Compound  Symmetry  System  Functional  Remark  Result  experiment
ordered Ge$_{0.5}$Si$_{2.5}$N$_{4}$  R-3m  at 6 GPa  PBEsol  -  cell length a 5.506 angstrom; cell length c 13.55 angstrom; crystallographic density D$_{x}$ 4.552 g/cc; average nearest-neighbor distance 1.809 angstrom; shortest Ge–X distance (X in the first shell) 1.946 angstrom; longest center-to-vertex distance in the Ge coordination polyhedron 1.946 angstrom  -
W2MoO9  Cmmm  -1.5% biaxial strain in the (001) plane  PBEsol  doubtful: the gap is so narrow that the bands may be inverted  hole effective mass (harmonic mean over directions) 1.854 m0  -
Pt$_{3}$Co$_{3}$Fe$_{2}$  P-4m2  -2.4% uniaxial strain along [001]  PBE  -  ⟨ε$_{⊥}$⟩ 0.930 %  -
Hg$_{3}$Pb$_{3}$STe$_{5}$  Pmmm  -  WC  doubtful  average DOS within approximately ±0.4 eV of the Fermi level 0.287 states/eV per atom  -
PtCo$_{3}$Rh  R3m  +1.6% biaxial strain in the (0001) plane  PBEsol  -  cell length a 2.654 angstrom; cell length c 30.83 angstrom; crystallographic density D$_{x}$ 12.58 g/cc; average nearest-neighbor distance 2.491 angstrom; shortest Co–X distance (X in the first shell) 2.421 angstrom; longest center-to-vertex distance in the Co coordination polyhedron 2.654 angstrom  -
Al$_{2}$ScN$_{3}$  P3m1  +1% biaxial strain in the (0001) plane  PBEsol  -  calculated band gap 2.8 eV  -
Ni$_{4}$PtCoFe$_{2}$  Pmmm  -  PBEsol  -  cell volume per atom 11 Å3/atom  -
Ni$_{3}$PdGe$_{4}$  Pm  -  PBE  -  cell volume per atom 15 Å3/atom  -
LaCuOSe  P4/nmm  -1.5% biaxial strain in the (110) plane  LDA (VWN)  -  calculated minimum direct energy gap 1.373 eV  unstrained LaCuOSe (P4/nmm): band gap 2.8 eV (direct)
ScMg$_{4}$Ca  R3m  on the lattice of CaMg4Nd  r²SCAN  -  calculated band gap 0.0 eV  -
Ba2FeTaO6  P4/mmm  -  PBEsol  not the ground state  crystallographic density D$_{x}$ 7.690 g/cc; average nearest-neighbor distance 2.132 angstrom; cell length a 3.980 angstrom; cell length c 8.279 angstrom; average distance from the Fe site to its 6 nearest neighbors 2.051 angstrom  -
SnTiBa$_{2}$O$_{6}$  P4/mmm  -  rigid-ion Morse (force field)  -  cell volume per atom 13 Å3/atom  -
HfNF  F-43m  -2.4% uniaxial strain along [111]  LDA  -  energy relative to the unstrained structure 3.570 meV per atom; σ$_{uniaxial}$ (tensile > 0) -4.319 GPa  -
In$_{7}$Au$_{4}$Sb  Amm2  +3% uniaxial strain along [010]  r²SCAN  -  calculated band gap 0.0 eV  -
NbZrN$_{2}$  P4/mmm  -1.5% uniaxial strain along [100]  PET-MAD-S 1.6 (machine-learned potential)  -  energy relative to the unstrained structure 1.606 meV per atom; σ$_{uniaxial}$ (tensile > 0) -3.114 GPa  -
CuBr  -  free-standing 2D crystal  vdW-DF  -  calculated band gap 1.8 eV  -
ordered TiW$_{0.5}$Mo$_{0.5}$Si$_{2}$  Pmm2  -  MACE-MPA-0 (machine-learned potential)  doubtful: it relaxed to a cell whose proportions differ from the given one's by over 8%  E$_{f}$ -0.3 eV per atom  -
NbTl$_{3}$Se$_{4}$  I-43m  -  SevenNet-0 (machine-learned potential)  -  cell volume per atom 32 Å3/atom  -
Co$_{4}$YSrC$_{4}$  F222  -2% biaxial strain in the (001) plane  PBEsol  -  cell volume per atom 11 Å3/atom  -
Fe$_{4}$Mn  I4/mmm  +2% biaxial strain in the (001) plane  PBEsol  doubtful  net magnetization 1.4 μB/atom  -
ordered W$_{0.5}$Mo$_{0.5}$  Cmme  -1.5% biaxial strain in the (001) plane  PBEsol  -  cell volume per atom 15 Å3/atom  -
Sc$_{2}$InLaO$_{6}$  R3  -  PBE  -  calculated minimum direct energy gap 3.274 eV  -
Cd$_{2}$Hf  P6$_{3}$/mmc  -2% biaxial strain in the (0001) plane  PBEsol  -  cell volume per atom 20 Å3/atom  -
Bi$_{2}$AlTlHf  P-4m2  -2.4% biaxial strain in the (100) plane, other dimensions held  PBEsol  -  average DOS within approximately ±0.2 eV of the Fermi level 0.670 states/eV per atom; energy relative to the unstrained structure 9.883 meV per atom; average in-plane stress (tensile positive) -2.273 GPa  -